{"formula": "Ta2CaO6", "sg": "Pnma", "xc": "r2SCAN", "electronic permittivity": 4.53}